Computed values

Q: What does r2SCAN give for a Zn atom (bonded to 4 O; 3.86 Å from the defect) at an O vacancy holding one H (charge -1; as H on metal; the missing O was bonded to 1 In, 1 Ga and 2 Zn; nearest metals Ga at 1.7 Å, Zn at 1.9 Å, In at 2.1 Å, Zn at 2.2 Å and Zn at 3.4 Å) in a-InGaZnO4 (cooling rate 270 K/ps) (remark: such values missed their lab check; a learned potential made the glass; metals trap two of the electrons, and in HSE06 such forms are almost never as stable as charge +1)?
A: The quadrupole coupling C_Q of ⁶⁷Zn is 25.4 MHz and the field-gradient asymmetry η is 0.83.

Task: estimate the r2SCAN+rVV10 result for fluorinated α-Al2O3 (0001) surface with 15.3 bridging F/nm², after uptake of 4.4 HF/nm² (1.37 nm² cell) (remark: a rebuilt layer, which a real surface needn't reach; from a provisional projection).
Answer: mean F-Al ICOHP (added F bonded to 2 Al) -5.03 eV and mean F-Al bond order ICOBI (added F bonded to 2 Al) 0.36

Task: estimate the r2SCAN+rVV10 result for the reaction 1/2 Br2(g) → Br(surface) on Br adsorbed on clean Al(100), coverage 9.4 nm⁻² (1.27 nm² cell) (remark: this method missed its lab check; a rebuilt layer, which a real surface needn't reach).
Answer: mean reaction energy (from zero up to this coverage) -1.98 eV and mean reaction energy (from 6.3 per nm² up to this coverage) -1.88 eV

Task: estimate the RPBE on rescaled rev-vdW-DF2 geometries result for outward diffusion of H at the Ru(10-10) surface (the most weakly bound atom of an adsorbed layer of 10.1 H atoms/nm² (7 per cell), with the others left on the surface, from its most stable site 2.15 to 4.3 Å deep to that up to 2.15 Å deep) (remark: not checked against measurements; the saddle leads to a state with another adatom moved).
Answer: overall barrier (without zero-point energy) 0.71 eV

Q: What does r2SCAN-D4/SMD//B3LYP-D4 with no outer waters give for the aqueous conversion of [In(C6H18N4)(H2O)2]³⁺ (distorted octahedral, singlet, ligand bound by 4 amine N) to [In(C6H18N4)(H2O)3]³⁺ (capped trigonal prismatic, singlet, ligand bound by 4 amine N) (balanced by liquid water; ligand, in any protonation state: triethylenetetramine) (remark: not checked against measurements)?
A: The standard Gibbs energy change at 25 °C is 8.0 kJ/mol.

Task: estimate the transition-state theory on RPBE-D3(0) on r2SCAN+rVV10 geometries result for one F atom on free-standing graphene with a 21.8° tilt boundary of pentagons and heptagons (remark: not checked against measurements; bonds of the sheet break open; the atom probably desorbs more easily than it passes; rough, by a factor of ten or more; no tunnelling).
Answer: log10 of the rate of crossing the barrier through the sheet in s⁻¹ (from where it lands, 25 °C) -76.7 and log10 of the rate of crossing the barrier through the sheet in s⁻¹ (from where it lands, 400 °C) -27.1

Task: estimate the r2SCAN+rVV10 result for the etch step (*N)SiF3 + H(g) → *N• + SiHF3(g) (H• breaking the last Si-N back bond, from the Si side; once the site has reacted with 2 HF) on β-Si3N4(0001) with 6.0 F and 6.0 NH per nm² (1.50 nm² cell) (remark: this method missed its lab check on barriers; a lower path may exist; semilocal DFT tends to lower or remove radicals' barriers).
Answer: activation barrier (from the adsorbed state) 0.78 eV, transition-state energy (relative to the separated reactants) 0.70 eV, reverse barrier (from the adsorbed products) 0.36 eV and overall barrier (largest rise from any state to a later one, desorption included) 0.85 eV

Q: What does HSE06//r2SCAN+rVV10 give for the reaction OH(surface) + 1/2 Br2(g) → Br(surface) + 1/2 O2(g) + 1/2 H2(g) on hydroxylated monoclinic ZrO2(001), with 7.5 bridging OH per nm², after replacing 7.5 OH per nm² by Br (1.07 nm² cell) (remark: not checked against measurements)?
A: The mean reaction energy (from zero up to this coverage) is 2.29 eV.

Task: estimate the r2SCAN+rVV10 result for the ligand transfer F* + SiBr4 → Br* + SiFBr3, which hands Br to a top Hf atom (originally bonded to 6 F) on HfF4(100) surface (1.52 nm² cell) (remark: not checked against measurements; the product has a lower form).
Answer: reaction energy (from the most strongly bound state found to the separated products) 0.97 eV

Task: estimate the ωB97M-V/SMD//B3LYP-D4 result for Si–Ge bond cleavage in SiH2(GeH3)-GeH3 (a cluster model of SiGe) by OH⁻ in aqueous solution (2 further explicit waters, etchant at 1 mol/L, associative path) (remark: this method missed its lab check).
Answer: electronic energy of the reactant complex relative to the separated reactants -20.6 kJ/mol, electronic energy of the first transition state relative to the separated reactants (Si-O forms) -14.3 kJ/mol, electronic energy of the first intermediate relative to the separated reactants (adduct) -41.6 kJ/mol, electronic energy of the second transition state relative to the separated reactants (Si-Ge breaks) -26.5 kJ/mol, electronic energy of the second intermediate relative to the separated reactants (with the bond broken and a new group on the center) -54.4 kJ/mol and electronic energy of the third transition state relative to the separated reactants (H transfer) -24.9 kJ/mol

Task: estimate the optB86b-vdW result for a van der Waals heterostructure of monolayer GaSe on polar monolayer Al2Se3 (α-In2Se3 structure) (1×1 on 1×1 cells, the polar layer strained to fit, the polar layer's dipole away from GaSe, which lies on its sixfold side) (remark: not checked against measurements).
Answer: valence band edge of GaSe relative to the vacuum below the polar layer -4.122 eV, conduction band offset (GaSe's edge minus the polar layer's) 0.920 eV and conduction band edge of GaSe relative to the vacuum below the polar layer -2.275 eV

Task: estimate the HSE06 result for an O interstitial defect near the Al2SiO5–GaN(0001) interface (5.4 Å into the GaN from interface 2, the N face, (000-1), of GaN against Al2SiO5, bonded to 4 Ga at charge +2, bonded to 3 Ga at charge -2) (remark: one site in one model; the defect moves or rebonds away from this site).
Answer: net spin moment (charge state +1) 1 μB, length of the O atom's shortest bond, to Ga (charge state +1) 2.003 Å, intrinsic atomic orbital (IAO) charge of the O atom (charge state +1) -0.70 e and largest Hirshfeld spin of one atom, on N (charge state +1) 0.53 μB